DFT results

Within r2SCAN meta-GGA, a (11-20)-oriented Y3AuZn2 surface (P-3m1, #164) (5.0 Å film) is found to have a theoretical band gap of 0.00 eV.

A P_Se center in Ba4BiSe2 (I4_1/amd, #141) (1 in 8) was studied in r²SCAN+SOC, where its DOS near E_F (about ±0.4 eV) equals 0.608 states/eV per atom.